- MoP₂ (molybdenum diphosphide) in C2/m, (100) surface, 7.4 Å thick: DFT (LDA) (remark: doubtful: it includes the strain energy of another functional's geometry) surface energy 1.84 J/m^2